| Formula | Symmetry | Functional | Remark | net magnetic moment μ [μB per atom] |
|---|---|---|---|---|
| Al2GeTe2 | P21/m | r²SCAN+rVV10 | - | 0.00 |
| VMg4O5 | I4/m | HSE06 | - | 0.00 |
| Nb22Se5S6 | C2/m | r²SCAN+rVV10 | - | 0.00 |
| KMg2BF8 | C2/m | r2SCAN | - | 0.00 |
| Hf4CsN5 | P63/mmc | r²SCAN+rVV10 | - | 0.00 |
| Sn2Ta7NaC6 | P-3m1 | r2SCAN | - | 0.00 |
| Tl2GeO3 | C2/c | HSE06 | - | 0.00 |
| LiCuFe4O8 | P43212 | r²SCAN+U | - | 0.14 |
| Fe3MoB4 | Pm | r2SCAN | - | 0.88 |
| Re2Mo3Ba3Tl2O20 | I41/a | r2SCAN | - | 0.00 |
| GaGd | Cmcm | r2SCAN | - | 3.83 |
| monoclinic GeO2 | P21/c | HSE06 | - | 0.00 |
| Li2Cs3GeAsP2 | P-1 | rev-vdW-DF2 | - | 0.00 |
| TaNaN2 | Pna21 | r2SCAN | - | 0.00 |
| W3Ba4TeO16 | P-4 | r2SCAN | - | 0.00 |
| CsAg2VSeS3 | C2 | r²SCAN+rVV10 | - | 0.00 |
| In2Sc3B4 | P-3m1 | r2SCAN | - | 0.00 |
| Tl2Ho5InAs8O32 | Pmm2 | r²SCAN+rVV10 | 4f moments left out | 0.00 |
| Ir2VN | R3m | r2SCAN | - | 0.00 |
| Nb3LaO6 | P63/mcm | r2SCAN | - | 0.00 |
| LaYO4 | P21/m | r2SCAN | - | 0.00 |
| ZrHfSe4 | P-3m1 | r²SCAN+rVV10 | - | 0.00 |
| Pt6Ir2Ni | Immm | r2SCAN | - | 0.35 |
| ZnP2 | P41212 | r²SCAN+rVV10 | - | 0.00 |